According to DFT (PBEsol), w-Al0.67Sc0.33N:Y with Y at 16.7% of cation sites ((0001) film, -3% biaxial strain, Al24Sc16Y8N48 SQS cell, homogeneous polarization switching via the h-BN-like structure) (remark: not checked against measurements) has a switching barrier of 270.3 meV per formula unit and an energy of the reversed state relative to the start, with the dopants left in place of -0.5 meV per formula unit.